Computed values

According to r2SCAN+rVV10 on r2SCAN geometries, cleavage along a (111) plane decorated with H interstitials in germanium (space group Fd3̄m) (14.31 H per nm² or 2 per primitive cell of the plane, neutral cell, cut between atomic planes 2.46 Å apart) (remark: not checked against measurements; the guests by themselves already part the crystal) has a change in the work of rigid separation from the pure host value, per hydrogen atom of -1.14 eV, an ideal cleavage strength (rigid separation, estimated at the opening where the r2SCAN stress peaks) of 0.47 GPa and a relative change in peak traction compared with the pure crystal, estimated at the r2SCAN peak opening of -97.3 %.